Calculated properties

## Mo$_{5}$Ta$_{7}$W$_{4}$ (space group P-43m)
MS-PBEl results
density of states within about 0.4 eV of the Fermi energy: 0.615 states/eV per atom
ΔE$_{mix}$ vs. Fm-3m WMo$_{3}$ and Fm-3m WTa$_{3}$: -120.6 meV per atom